Calculations on the reaction O-H* + MoCl5 → O-MoCl4* + HCl at a full inhibitor layer of (dimethylamino)trimethylsilane (bound by SiMe3(NMe2) + H* → SiC3H9* + C2H7N; 0.7 per nm²) on model SiOCH: methylated a-SiO2, 2.8 Si-CH3 nm⁻², 1.4 OH nm⁻² (1.45 nm² surface unit cell, gas-phase pressure of 10 Pa) with transition-state theory on rev-vdW-DF2//r²SCAN+rVV10 (remark: not checked against measurements; one patch of a glass that a learned potential made; the slab may have a lower form; with estimated vibrations) yield a log10 of the site-normalised net rate (s⁻¹) at 250 °C, parallel reactions not considered of -16.2, a log10 of the site-normalised net rate (s⁻¹) at 400 °C, parallel reactions not considered of -12.8 and a log10 of the site-normalised net rate (s⁻¹) at 550 °C, parallel reactions not considered of -10.6.